compound  symmetry  system  method  remark  result  lab value
AuCu₂SbS₄  No. 121  +1% [001] uniaxial strain  PET-MAD-S 1.6 (machine-learned potential)  -  volume 21 Å³/atom  -
VZrTa₂Ge₂ (vanadium zirconium tantalum germanide)  No. 107  -  r2SCAN-L  -  density of states within about 0.2 eV of the Fermi level 0.500 states/eV per atom  -
NiAg₃ intermetallic  No. 47  -  MACE-MPA-0 (machine-learned potential)  doubtful: it relaxed to a cell whose proportions differ from the given one's by over 8%; without LO-TO splitting  top optical phonon 169 cm-1  -
BaSi₂ (barium silicide)  No. 191  -1% equibiaxial strain in (112̄0)  DFT (PBEsol)  -  calculated band gap 0.0 eV  unstrained BaSi2 (orthorhombic, BaSi2 type, Pnma): band gap = 1.3 eV (300 K, indirect; one of two listed values)